{"formula": "As₂Ba₂Cd₂S", "sg": "R3̄m", "case": "Vac_S[0] center, S-rich conditions", "xc": "r2SCAN+rVV10", "defect formation enthalpy ΔHf [eV]": 4.93}
{"formula": "InN₂Ta", "sg": "P6₃/mmc", "case": "elements: metals", "xc": "r²SCAN", "lowest energy change on exchanging the positions of two dissimilar atoms [eV]": 2.72}
{"formula": "Cu₂Ni₃Pt₁₃", "sg": "P3̄1m", "xc": "r²SCAN", "bulk modulus K [GPa]": 239}
{"formula": "Pb4Ru4O13", "sg": "Pmma", "xc": "r²SCAN", "E_f [eV atom⁻¹]": -1.23}
{"formula": "barium nickel tantalate (Ba₃NiTa₂O₉)", "sg": "P3̄m1", "case": "(011̄2) face", "xc": "r2SCAN+U", "surface formation energy [J/m2]": 1.02}
{"formula": "AgHgPd₄Y", "sg": "Cmmm", "case": "(0 1 0) face, slab: large", "xc": "r²SCAN", "DFT-r2SCAN adsorption energy of atomic oxygen [eV]": 2.36}
{"formula": "MoO₉TiV₄", "sg": "P3", "xc": "HSE06", "calculated bandgap energy [eV]": 1.50}
{"formula": "magnesium chromate (MgCrO₄)", "sg": "P3₁21", "case": "(011̄1) face, NM calculation", "xc": "r²SCAN", "surface formation energy [J/m2]": 0.48}
{"formula": "Al₁₃Hf₂NaSiTa₂", "sg": "P4/nmm", "case": "(0 0 1) face", "xc": "r²SCAN", "surface formation energy [J/m2]": 0.26}
{"formula": "AcB₃O₆", "sg": "C2/c", "xc": "r²SCAN", "atomic volume [Å³ per atom]": 11.2}
{"formula": "C₇Cd₃V₁₄", "sg": "R3m", "xc": "r²SCAN", "ρ_calc [g/cc]": 6.58, "decomposition energy ΔEd (compound minus competing phases) [meV per atom]": 34, "cohesive energy [eV atom⁻¹]": 5.55, "DOS at EF [per eV per atom]": 0.48}
{"formula": "Ni₃Pd", "sg": "P4/mmm", "case": "(1 0 2) face", "xc": "RPA, on RPBE's structures", "hydrogen adsorption energy in the random phase approximation [eV]": -0.43}
{"formula": "Ni12Zn9Sn2Ge", "sg": "Pmm2", "xc": "r²SCAN", "E_f [eV atom⁻¹]": -0.21}
{"formula": "InLi₃Sb₂", "sg": "I4̄2d", "xc": "r2SCAN+rVV10", "bulk modulus K [GPa]": 33}
{"formula": "CoIr₂Ni₂OsPt₃Rh", "sg": "P4mm", "xc": "PBEsol", "remark": "the magnetic order is undecided", "max. atomic moment [Bohr magnetons]": 1.89, "Js [T]": 0.26, "magnitude of the spin polarisation P at the Fermi energy [%]": 22, "energy gain of the FM state over the most stable alternative spin configuration [meV per magnetic atom]": 2}
{"formula": "Al₂La₆N₆SrTh", "sg": "Amm2", "xc": "r²SCAN", "surface energy of the most stable facet and termination [J/m2]": 0.75, "work function Φ for the most stable facet and termination [eV]": 2.17}
{"formula": "Al₃₁As₁₆Ge₂Sb₁₅", "sg": "P1", "xc": "HSEsol", "net spin moment [Bohr magnetons per atom]": 0.00}
{"formula": "GdPd₆Sn", "sg": "Fm3̄m", "xc": "r²SCAN", "ρ_calc [g/cc]": 11.38, "decomposition energy ΔEd (compound minus competing phases) [meV per atom]": 12, "cohesive energy [eV atom⁻¹]": 4.64, "DOS at EF [per eV per atom]": 0.19}
{"formula": "HfLi₂N₃Sc", "sg": "R3m", "xc": "r2SCANh", "calculated bandgap energy [eV]": 2.44}
{"formula": "AlLiMg₂Te₄", "sg": "I4̄2m", "xc": "r2SCAN+rVV10", "shear modulus μ [GPa]": 14, "elastic modulus (E) [GPa]": 36}
{"formula": "Ge₃Y₅", "sg": "P6₃/mcm", "case": "(0001) face", "xc": "r2SCAN+rVV10", "E_vac − EF [eV]": 2.43}
{"formula": "LiFe3Ir4", "sg": "P4/mmm", "xc": "r²SCAN", "E_f [eV atom⁻¹]": -0.15}
{"formula": "As₂Be₂CdGe₅Te₂", "sg": "P4̄m2", "xc": "r2SCAN+rVV10", "bulk modulus K [GPa]": 66}
{"formula": "RhS₁₄Ti₃V₄", "sg": "P1", "xc": "r²SCAN", "E_f [eV atom⁻¹]": -1.23}